When Nb on Ti's site in TiSi2 (space group Cmcm) (rich limits set by the pure elements or spontaneous vacancies, ignoring other compounds) is calculated with optB86b-vdW on r2SCAN geometries (remark: not checked against measurements), the solution energy (Ti-rich, Nb from bulk Nb) is 0.44 eV and the solution energy (Si-rich, Nb from bulk Nb) is -1.25 eV.
We ran hybrid DFT (HSE06) on substitutional Cd on the Ga site (Cd_Ga) in β-gallium sesquioxide (charge +1, spin 1, on the Ga site with 6 O at a mean 2.00 Å, about Cs symmetry, nucleus: O with 2 Ga at 1.88 to 2.01 Å and 1 Cd at 2.17 Å, with the most spin, mean of 2 alike) and found that its net p spin on the atom (in its PAW sphere) is 0.426 electrons.
When gaseous W(CO)4(py) (name: tetracarbonyl(pyridine)tungsten) is calculated with ωB97X-D3(BJ), the zero-point energy is 3.410 eV.
When the Ge-Li pair (Ge_Si–Liᵢ) in quartz (silicon(IV) oxide) (space group P3₂21) (charge +1, atom: Li with 4 O at 1.93 to 1.98 Å and 2 Si at 2.56 to 2.59 Å, part of the defect) is calculated with r2SCAN ΔSCF (remark: such values missed their lab check, which had only other elements), the core-level Li 1s binding-energy shift (relative to interstitial Li at charge +1) is -0.13 eV, the initial-state part of the Li 1s shift (relative to interstitial Li at charge +1) is -0.10 eV and the final-state (screening) part of the Li 1s shift (relative to interstitial Li at charge +1) is -0.03 eV.
When a metal with a share of the trapped electrons at interstitial H (charge -1; with two electrons trapped on metals) in a-InGaZnO (In:Ga:Zn = 10:1:1) is calculated with LAK on r2SCAN geometries (remark: such values missed their lab check, which had only other elements; a learned potential made the glass; most sites may ionize in a larger cell; some sites aren't minima in HSE06; most sites include a lasting rearrangement of the glass; most sites are probably less stable than at charge +1), the size of the quadrupole coupling C_Q of ¹¹⁵In (mean over the 7 sites where it's bonded to 5 O) is 203 MHz.
We ran r2SCAN on PBEsol geometries on randomly placed Zr atoms on Al sites in NiAl (space group Pm-3m) (6.1 per 100 lattice sites, or 12% of the Al sites) and found that its rough share of the projected density of states at the Fermi level (on Ni) is 85 %, its rough share of the projected density of states at the Fermi level (on Al) is 7 % and its rough share of the projected density of states at the Fermi level (on Zr) is 8 %.
We ran ωB97X-D3(BJ) on the reactant complex of the gas-phase reaction Hf(CH3O)3Cp + Si(OH)3(Si(OH)3) → Hf(Si(OH)3)(CH3O)2Cp + Si(OH)3(OCH3) (singlet; second reactant: a molecular model of an oxygen vacancy, which is an Si-Si bond; surface modeled: silica) and found that its Hf-O distance (bond that the reaction breaks) is 2.28 Å, its Hf-O Mayer bond order (bond that the reaction breaks) is 0.33, its Si-Si distance (bond that the reaction breaks) is 2.29 Å, its Si-Si Mayer bond order (bond that the reaction breaks) is 0.91, its Hf-Si distance (bond that the reaction forms) is 3.50 Å and its Hf-Si Mayer bond order (bond that the reaction forms) is 0.00.
When an O vacancy (charge +1; the missing O was bonded to 3 Ga; nearest metals Ga at 1.9 Å, Ga at 2.1 Å, Ga at 2.9 Å, Ga at 3.0 Å and Zn at 3.5 Å) in a-Ga-Zn-O (cation ratio Ga:Zn = 5:1) is calculated with HSE06 on r2SCAN geometries (remark: not checked against measurements; a learned potential made the glass; this form is never the stable one in HSE06), the standard deviation of the whole ESR pattern from In, Ga and H hyperfine splittings is 109.2 mT, the standard deviation of the whole ESR pattern from In, Ga and H hyperfine splittings (without the nucleus that adds most) is 10.2 mT and the participation ratio of the spin (as a share of a cell of about 170 atoms) is 0.026.
We ran hybrid DFT (HSE06) on an O vacancy in the near-interface region of SiO₂ on strained Si₀.₇₅Ge₀.₂₅(110) (matched to Si) (d = 5.1 Å from interface 1 into a-SiO₂, local coordination 2 × Si) (remark: one site in one model; a metastable level; the carrier is trapped on other atoms nearby; its rebonding leaves an atom further out short of a bond; the defect moves or rebonds away from this site; not converged with the cell's size; this method missed its lab check) and found that its transition level above valence band of Si0.75Ge0.25 (+2/+1) is 0.06 eV, its transition level below conduction band of Si0.75Ge0.25 (+2/+1) is 0.83 eV, its transition level above valence band of amorphous SiO2 (+2/+1) is 3.88 eV and its transition level below conduction band of amorphous SiO2 (+2/+1) is 3.59 eV.
When the etch step (*Ge)(*Si)Ge(OH)2 + H2O(g) → (*Si)Ge(OH)3 + *GeH (H2O breaking the Ge-Ge back bond; once the site has reacted with 1 H2O) on (100) surface of Si₀.₅Ge₀.₅ in the 2×1 reconstruction with one H at each end of every dimer (reactive Ge, pre-reaction bond lengths O 1.79, O 1.80, Si 2.40, Ge 2.44 Å, 2.44 Å bond broken, 1.22 nm² supercell) is calculated with RPBE//r2SCAN+rVV10 (remark: not checked against measurements; one random arrangement of the alloy), the adsorption energy before reaction (negative if bound) is -0.19 eV and the reaction energy (from the separated reactants to the product) is 0.78 eV.
We ran r2SCAN on HSE06 geometries on Zn on Ga's site next to a vacancy of As in zinc-blende GaAs (space group F-43m) (charge -1, spin 1/2, about Cs symmetry, nucleus: Zn with 3 As at 2.39 to 2.40 Å, part of the defect, 4.12 Å from the atom with the most spin) (remark: this charge is never the stable one) and found that its quadrupole coupling eQVzz/h of ⁶⁷Zn is 53.0 MHz and its net spin on the atom (in its Voronoi cell) is 0.004 electrons.
When a Zn atom (neighbours O at 1.85, 1.91 and 1.94 Å; nearest metal Zn at 3.28 Å; 2.68 Å from the defect) at an O vacancy (charge +2; the missing O was bonded to 3 In and 1 Zn; nearest metals In at 2.2 Å, In at 2.3 Å, Zn at 2.7 Å, In at 2.7 Å and In at 3.4 Å) in a-In-Zn-O (cation ratio In:Zn = 5:1) is calculated with LAK ΔSCF on r2SCAN geometries (remark: not checked against measurements; a learned potential made the glass; without the cell's charged background, about 0.2 eV higher per unit of positive charge), the core-level Zn 2p binding-energy shift (relative to its element's mean in the defect-free film) is 0.51 eV.
When a surface Si atom (bonded to 3 Si, and to Cl of the adsorbate; 0.3 Å below the adsorbate-free surface's top heavy atom; one of 2 alike) beside reacted WCl5 (split into Cl3W (on Si) and 2 × Cl (on Si)) on clean Si(100)-p(2×2) with buckled dimers (areal coverage of 0.85 per square nanometer) is calculated with r2SCAN on r2SCAN+rVV10 geometries (remark: other products may be lower), the Bader charge of Si (ground state) is 0.62 e, the Bader charge of Si (with the core hole, counting its charge) is -0.48 e and the range of the initial-state Si 2p3/2 shifts over the like atoms (highest less lowest) is 0.07 eV.
When decomposition of adsorbed Al(N(CH₃)₂)3 to Al(N(CH₃)₂)2* + N(CH₃)₂* on the Al-terminated Ni₂Al₃(101̄1) slab is calculated with optB88-vdW//rev-vdW-DF2 (remark: this method puts whole depositions too far uphill), the reaction energy (each species adsorbed separately) is -0.15 eV.
When the La-Zr pair (La_Al–Zr_Al) in α-aluminum(III) oxide (space group R3̄c) (ground-state configuration in each charge state) is calculated with DFT (r2SCAN) (remark: the supercell may bias an open shell's anisotropy; not checked against measurements), the lowest principal value of the elastic dipole (positive if it expands the crystal) (charge 0) is 33.1 eV, the middle principal value of the elastic dipole (positive if it expands the crystal) (charge 0) is 58.7 eV and the highest principal value of the elastic dipole (positive if it expands the crystal) (charge 0) is 58.7 eV.
We ran PBEsol on r2SCAN geometries on the recoil ejection of Cl from the surface of amorphous InGaZnO₄ slab, bare before 0.9 HCl per nm² were added (outermost Cl atom with 2 Cl-Zn bonds to the surface, recoil along the outward surface normal, 1.16 nm² cell, 0 K) (remark: not checked against measurements; not converged with the k-mesh; a learned potential made the glass) and found that its frozen-atom removal energy (to take neutral Cl far away with every atom frozen) is 4.57 eV.
We ran rev-vdW-DF2//r2SCAN+rVV10 on the reaction MgCp2 → Mg(C5H5)* + C5H5* (dissociative adsorption) on bare TiN(100) surface (lateral cell area of 1.16 nm²) (remark: not checked against measurements; a structure isn't fully relaxed) and found that its reaction energy (from the separated reactants to the product) is -0.79 eV.
We ran LAK on r2SCAN geometries on an O atom (bonded to 2 In and 2 Zn; 3.29 Å from the defect) at an O vacancy with one H 3.3 Å away (charge -1; as H on metal; the missing O was bonded to 2 In and 2 Zn; the metals nearest to the vacant site are In at 1.6 Å, Zn at 1.8 Å, Zn at 2.0 Å, Zn at 2.3 Å and Zn at 3.6 Å) in a-InGaZnO (In:Ga:Zn = 5:1:6) (remark: such values missed their lab check; a learned potential made the glass; it may ionize in a larger cell; metals trap two of the electrons, and in HSE06 such forms are almost never as stable as charge +1) and found that its quadrupole coupling C_Q of ¹⁷O is 2.29 MHz.
We ran r2SCAN ΔSCF on HSE06 geometries on an O atom (bonded to 3 Al at 1.78 to 1.84 Å; 4.6 Å from the defect's centre; 3.6 Å into the amorphous Al2O3 from the other interface) at an O vacancy (charge +2; 5.4 Å into the amorphous Al2O3 from the interface) in a stack of a-Al₂O₃/(2̄01) β-Ga₂O₃ heterostructure (remark: atoms' shifts narrowly missed their lab check; one small model of the interface; the glass has partly ordered; includes a wider rearrangement of the stack; atoms move off their sites; includes this model's interface dipole) and found that its core-level O 1s binding-energy shift (relative to the mean line inside the β-Ga2O3 without the defect) is 1.30 eV.
When the reaction Si-C + HBr → Si-Br + H-C of one molecule with one Si-C bond in hydrogenated amorphous silicon carbide (SiC:H) with 42% H (modelled as Si40C44H60) (at one 1.88 Å bond picked for a low transition state, with the attacked Si bonded to 3 C and 1 Si, and the leaving C to 2 H and 2 Si at angles of 111°, 111° and 112° to the bond) is calculated with rev-vdW-DF2 on r2SCAN+rVV10 geometries (remark: not checked against measurements; the glass is a bond-switching model), the energy of the molecule beside the bond before it reacts (relative to the free gas and the empty glass) is -0.27 eV.
We ran RPBE ΔSCF on r2SCAN+rVV10 geometries on a C atom (bonded to 3 H and N; one of 2 alike) of intact adsorbed SiMe3(NMe2) on clean Pd(111) surface (areal coverage of 0.95 per square nanometer) (remark: not checked against measurements) and found that its core-level C 1s binding-energy shift (relative to C bonded to 3 H and N in gaseous SiMe3(NMe2), after adding the adsorbate-free surface's work function) is -0.88 eV.
We ran hybrid DFT (HSE06) on substitutional Hf on the In site (Hf_In) in InP (indium monophosphide) (ground-state configuration in each charge state) and found that its relaxation volume (charge +1, Fermi level at the valence band top) is 2.4 Å³, its relaxation volume (charge +1, Fermi level at the conduction band bottom) is 16.6 Å³, its slope of the formation energy with tensile biaxial strain in the (001) plane (charge +1, Fermi level at the valence band top) is -10 meV/% and its slope of the formation energy with tensile strain under uniaxial stress along [110] (charge +1, Fermi level at the valence band top) is -5 meV/%.
When an O atom (bonded to 4 In; 3.52 Å from the defect) at interstitial H (charge +1; as a hydroxyl; nearest metals In at 2.5 Å, In at 2.7 Å, In at 2.7 Å, In at 2.8 Å and In at 2.9 Å) in a-In-Ga-O (cation ratio In:Ga = 2:1) is calculated with LAK on r2SCAN geometries (remark: such values missed their lab check; a learned potential made the glass), the quadrupole coupling C_Q of ¹⁷O is -3.51 MHz.
When the reaction Rh(acac)(cod)* → Rh(CH3C(O)CHC(CH2)O)(cod)* + H* on Rh(211) precovered with 7.9 O per nm² (1.78 nm² cell, acac: acetylacetonate, cod: 1,5-cyclooctadiene) is calculated with optB88-vdW//rev-vdW-DF2 (remark: the same calculation in rev-vdW-DF2 missed its lab check on clean surfaces' barriers), the energy of the transition state relative to the gas-phase reactant is -0.54 eV.
When the P-vacancy pair (P_Si–V_Si) in zircon (ZrSiO₄) (ground-state configuration in each charge state) is calculated with hybrid DFT (HSE06) (remark: not checked against measurements), the transition level above valence band (0/-3) is 2.63 eV, the pressure coefficient of the transition level's height above the valence band (0/-3) is 14 meV/GPa and the pressure coefficient of the transition level's depth below the conduction band (0/-3) is 14 meV/GPa.
We ran HSE06 on r2SCAN geometries on an O atom (bonded to 3 Ga; 3.59 Å from the defect) at an O vacancy holding one H (charge -1; as H on metal; the missing O was bonded to 1 In and 2 Ga; nearest metals In at 1.9 Å, Ga at 2.0 Å, Ga at 2.8 Å, Ga at 3.5 Å and Ga at 3.6 Å) in a-In-Ga-O (cation ratio In:Ga = 1:5) (remark: such values missed their lab check; a learned potential made the glass; it may ionize in a larger cell; metals trap two of the electrons, and in HSE06 such forms are almost never as stable as charge +1) and found that its quadrupole coupling C_Q of ¹⁷O is 5.45 MHz.
When an O atom (bonded to 1 Ga and 2 Zn; 2.56 Å from the defect) at an O vacancy holding one H (charge -1; as H on metal; the missing O was bonded to 2 Ga and 1 Zn; nearest metals Ga at 1.7 Å, Zn at 1.9 Å, Ga at 2.5 Å, Zn at 3.2 Å and Ga at 3.3 Å) in a-InGaZnO (In:Ga:Zn = 1:3:6) is calculated with DFT (r2SCAN) (remark: such values missed their lab check; a learned potential made the glass; it may ionize in a larger cell; metals trap two of the electrons, and in HSE06 such forms are almost never as stable as charge +1; the sign means little, as η is near 1), the quadrupole coupling C_Q of ¹⁷O is -3.13 MHz and the field-gradient asymmetry η is 0.95.
We ran ωB97X-D3(BJ) on the gas-phase oxidative addition Cu(hfac) + H2O → CuH(hfac)(OH) (hfac: hexafluoroacetylacetonate) and found that its activation entropy at 298 K and 1 bar (from separated reactants, singlet path) is -143.0 J/(mol K) and its zero-point contribution to the activation enthalpy (from separated reactants, singlet path) is -2.7 kJ/mol.
When the dissociation of adsorbed CH₂CHO into adsorbed CH₂CO and H on Pt(111) is calculated with harmonic transition-state theory on optB88-vdW//rev-vdW-DF2 (remark: the same calculation in rev-vdW-DF2 missed its lab check on barriers), the log10 of the forward rate constant in s⁻¹ (200 °C) is 10.2, the log10 of the forward rate constant in s⁻¹ (300 °C) is 10.7, the log10 of the forward rate constant in s⁻¹ (400 °C) is 11.1 and the log10 of the backward rate constant in s⁻¹ (300 °C, per site at unit coverages) is 4.5.
We ran hybrid DFT (HSE06) on As on Si's site next to Cl on C's site in 4H-SiC (space group P63mc) (4H polytype, charge -1, spin 1/2, on the hexagonal site of C and the hexagonal site of Si, about C1 symmetry, nucleus: C with 4 Si at 1.87 to 1.89 Å, 4.41 Å from the atom with the most spin) and found that its isotropic ¹³C hyperfine coupling a is 27.0 MHz, its axial ¹³C hyperfine coupling b (A∥ = a + 2b) is 1.18 MHz, its net spin on the atom (in its Voronoi cell) is 0.014 electrons, its net s spin on the atom (in its PAW sphere) is 0.004 electrons and its net p spin on the atom (in its PAW sphere) is 0.006 electrons.
We ran DFT (r2SCAN) on Sb diffusion by exchange with a vacancy in IrSi (iridium monosilicide) (space group Pnma) (Si-substitutional, in a pair with V_Si, axes chosen so that c > a > b) and found that its Bader charge of Sb (at the transition state) is 0.80 e, its magnetic moment of Sb (at the transition state) is 0 μB, its relaxation volume (at the transition state) is 6.8 Å³, its shortest Sb-Ir distance (at the transition state) is 2.56 Å and its shortest Sb-Si distance (at the transition state) is 2.81 Å.
When substitutional Pd on the La site (Pd_La) in cubic lanthanum sesquioxide (space group Ia3̄) (lattice site of multiplicity 8 and Wyckoff letter a, bonded to 6 O, bond lengths averaging 2.45 Å) is calculated with G0W0@r2SCAN + r2SCAN relaxation energies (remark: less sure for a partly filled d or f shell; r2SCAN misplaces the host's 4f levels; the host's gap may be too narrow; not converged with the cell's size; not checked against measurements), the transition level above valence band (+2/+1) is 0.39 eV.